* intermetallic IrCo8Ni3 in P3m1, no. 156: PET-OMat-S (machine-learned potential) formation energy 0.03 eV per atom
* SrBi2S4 (strontium bismuth sulfide) in Cmcm, no. 63, arsenic substitutional on sulfur (next to 4 Bi), 4.17% As substitution: OFR2 net spin moment of the cell 1 μB, largest spin moment on one atom 0.342 μB